We ran HSE06 on r2SCAN geometries on an O atom (bonded to 2 In and 1 Ga; 3.02 Å from the defect) at an O vacancy (charge 0; the missing O was bonded to 3 In; nearest metals In at 1.4 Å, In at 2.1 Å, In at 2.2 Å, Ga at 3.1 Å and Zn at 3.3 Å) in amorphous In-Ga-Zn oxide (In:Ga:Zn = 2:3:1) (remark: such values missed their lab check; a learned potential made the glass) and found that its oxygen-17 quadrupolar coupling C_Q is 6.52 MHz.
When an O atom (bonded to 2 Ga and 1 Zn; 2.73 Å from the defect) at an O vacancy (charge 0; the missing O was bonded to 2 Ga and 1 Zn; nearest metals Zn at 1.6 Å, Ga at 1.7 Å, Ga at 1.7 Å, Ga at 3.2 Å and Ga at 3.7 Å) in Ga-Zn-O in the amorphous phase (Ga:Zn at. ratio 5:1) is calculated with r2SCAN (remark: such values missed their lab check; a learned potential made the glass), the oxygen-17 quadrupolar coupling C_Q is 5.31 MHz and the EFG tensor asymmetry is 0.56.
We ran LAK on r2SCAN geometries on an O atom (bonded to 3 Ga; 3.14 Å from the defect) at an O vacancy (charge +2; the missing O was bonded to 2 Ga and 1 Zn; nearest metals Zn at 2.0 Å, Ga at 2.3 Å, Ga at 2.6 Å, In at 3.0 Å and Ga at 3.7 Å) in a-In–Ga–Zn–O with cation ratio In:Ga:Zn = 1:4:1 (remark: such values missed their lab check; a learned potential made the glass; includes a lasting rearrangement of the glass) and found that its oxygen-17 quadrupolar coupling C_Q is 4.58 MHz.
We ran r2SCAN on an O atom (bonded to 3 In; 2.66 Å from the defect) at an O vacancy (charge +2; the missing O was bonded to 4 In; nearest metals In at 2.3 Å, In at 2.4 Å, In at 2.5 Å, In at 2.8 Å and In at 3.0 Å) in In-Ga-O in the amorphous phase (In:Ga at. ratio 2:1) (remark: such values missed their lab check; a learned potential made the glass) and found that its oxygen-17 quadrupolar coupling C_Q is 5.39 MHz and its EFG tensor asymmetry is 0.44.